Computed values

With RPBE, we obtain for W migration along the fcc Rh Σ11 (113)[1-10] symmetric tilt GB (remark: the same calculation in r2SCAN missed its lab check) an energy of the substitutional W above the most stable state of W there of 0.00 eV and an energy of the pair of substitutional W and a vacancy on Rh sites above the most stable state of W there of 1.38 eV.
Calculations on W diffusion along the coincidence interface of Ru(0001) with Ti(0001) (16:13 coincidence cell, rotation angle 13.9°, Ti strained by 2.2% and 2.2%) with DFT-r2SCAN (remark: this method missed its lab check; an idealized interface) yield an energy of the substitutional W above the most stable state of W there of 0.00 eV.